Computed values

## 2H-moly disulfide (P6$_3$/mmc), complex formed by W replacing Mo and N replacing S, 2H polytype, at the measured lattice, charge -1, Cs symmetry, local vibrational mode: the highest of 4
r²SCAN results
harmonic wavenumber ν̃: 601 cm^-1
localised-mode wavenumber in the harmonic approximation for ¹⁵N rather than ¹⁴N on the defect's N site: 582 cm^-1

## uncovered (111) face of iridium, band of the umbrella of CH3 bonded to Pt (2 modes per cell) at the reacting site after the step Pt(MeCp)Me3 → Pt(MeCp)Me2* + Me*, 1.0 nm² per periodic cell
rev-vdW-DF2 results
remark: such values missed their lab check in r2SCAN+rVV10; other bonds also changed, which the equation doesn't show; the product may have lower forms
intensity-weighted band centre (harmonic): 1181 cm^-1

## alpha-cristobalite SiO$_2$ (101) surface carrying 4.9 × 10¹⁴ single silanols/cm², band of the scissor of NH2 bonded to Mo (one mode per cell) at the reacting site after the step O-MoOCl3* + NH3 → O-MoOCl2(NH2)* + HCl (earlier: MoOCl4 binds at O-H and loses Cl as HCl), 1.6 nm² per periodic cell
r²SCAN+rVV10 results
remark: such values missed their lab check in r2SCAN+rVV10; the product may have lower forms
band position (harmonic approximation): 1524 cm^-1
vibrational wavenumber in the harmonic approximation with hydrogen exchanged for deuterium: 1140 cm^-1

## hydroxylated monoclinic HfO2(-111), with 2.3 terminal OH and 2.3 bridging OH per nm², band of the bend of OH bonded to Hf (one mode per cell) at the reacting site before the step O-H* + TiCl4 → O-TiCl3* + HCl, 1.3 nm² cell
rev-vdW-DF2 results
remark: such values missed their lab check in r2SCAN+rVV10
band position (harmonic approximation): 682 cm^-1

## p(2×2)-O on Ru(0001) at a quarter monolayer in hcp hollows, band of the wag of CH2 bonded to C and two Ru (mixed with the rock of CH3 bonded to C; one mode per cell) at the reacting site after the step ZnEt2 → ZnEt* + Et*, 1.0 nm² per periodic cell
PBEsol results
remark: such values missed their lab check in r2SCAN+rVV10; the product may have lower forms
band position (harmonic approximation): 1108 cm^-1

## otherwise H-covered Si(110), band of the antisymmetric deformation of CH3 bonded to Ga (mixed with the antisymmetric deformation of CH3 bonded to Si; 4 modes per cell) at the reacting site after the step Ga(CH3)3(g) → Ga(CH3)2* + CH3* (at two bonded surface atoms (bare Si and bare Si)), 1.3 nm² cell
r²SCAN+rVV10 results
remark: the product may have lower forms
intensity-weighted band centre (harmonic): 1437 cm^-1
vibrational wavenumber in the harmonic approximation with hydrogen exchanged for deuterium: 1039 cm^-1

## amorphous Si$_3$N$_4$ with surface NH$_2$ (4.3 nm⁻²) and NH (4.3 nm⁻²), band of the antisymmetric N-H stretch of NH2 bonded to Si (the higher in wavenumber of 2 such; one mode per cell) at the reacting site before the step N-H* + SiMe3(NMe2) → N-SiMe3* + HNMe2, 1.2 nm² per periodic cell
rev-vdW-DF2 results
remark: such values missed their lab check in r2SCAN+rVV10; one small patch, and a learned potential made the glass
band position (harmonic approximation): 3500 cm^-1

## AlN(10-10) with NH$_2$ and H coadsorbed one per site on all first-layer Al and N atoms respectively, band of the torsion of NH2 bonded to Al (mixed with the wag of NH2 bonded to Al; rock of NH2 bonded to Al; one mode per cell) at the reacting site before the step N-H* + HfCl4 → N-HfCl3* + HCl, 0.9 nm² per periodic cell
rev-vdW-DF2 results
remark: less sure, as it couples to atoms that were held
band position (harmonic approximation): 620 cm^-1

## hydroxylated α-Al$_2$O$_3$(0001) (15.3 bridging OH/nm²), band of the bend of OH bonded to two Al (mixed with the rock of CH3 bonded to Al; the 2nd highest in wavenumber of 3 such; 2 modes per cell) at the reacting site after the step O-SiMe3* + Al2Me6 → O-Al2Me5* + SiMe4 (earlier: SiMe3(NMe2) binds at O-H and loses NMe2 as HNMe2), 1.4 nm² per periodic cell
r²SCAN+rVV10 results
remark: such values missed their lab check in r2SCAN+rVV10; the product may have lower forms; less sure, as it couples to atoms that were held
intensity-weighted band centre (harmonic): 878 cm^-1

## InGaZnO$_4$ (amorphous, surface OH: 6.9 nm⁻²), band of the O-H stretch of hydrogen-bonded OH bonded to two Zn (one mode per cell) at the reacting site before the step O-AlCl2* + H2O → O-AlCl(OH)* + HCl (earlier: AlCl3 monomer binds at O-H and loses Cl as HCl), 1.2 nm² per periodic cell
PBEsol results
remark: such values missed their lab check in r2SCAN+rVV10; one small patch, and a learned potential made the glass
band position (harmonic approximation): 3429 cm^-1

## rhombohedral perovskite lanthanum aluminium oxide, complex formed by a H interstitial and Si replacing Al, charge 0, C1 symmetry, local vibrational mode: the 3rd highest of 3
PBEsol at r²SCAN's lattice results
remark: may depend on the cell's size and k-points
harmonic wavenumber ν̃: 1207 cm^-1

## wurtzite GaN (P63mc), P on N's site next to interstitial F, charge -1, Cs symmetry, local vibrational mode: the highest of 9, mostly of atoms other than the defect's F
r²SCAN results
remark: the structure may be metastable in r2SCAN
harmonic wavenumber ν̃: 809 cm^-1